{"formula": "Co3La2NiP4", "sg": "P-4m2", "xc": "DFT-r2SCAN", "elastic stiffness C11 [GPa]": 254, "elastic stiffness C12 [GPa]": 79.5, "elastic stiffness C13 [GPa]": 96.7, "elastic stiffness C33 [GPa]": 236, "elastic stiffness C44 [GPa]": 110, "elastic stiffness C66 [GPa]": 67.2}